First-principles data

According to DFT-r2SCAN, Cl substituting for N (site 1 of 3) in HfZrCN [P3m1] (1 in 9) has a density of states N(E) averaged over approximately EF ± 0.4 eV of 0.248 states/eV per atom.

At the DFT-r2SCAN level, Ga-site Si (next to 12 Ga) in cubic HfGa7 [Fm-3m] (substitution level 1/28) shows a density of states N(E) averaged over approximately EF ± 0.4 eV of 0.452 states/eV per atom.